Computed values

1. Zn2SnO4 (space group P4122), interstitial Ti: HSE06 (remark: the guest may have taken a host atom's site; this charge state isn't settled) nearest-neighbor Ti-O distance (charge state +4) 1.87 angstrom, nearest-neighbor Ti-O distance (charge state +3) 1.99 angstrom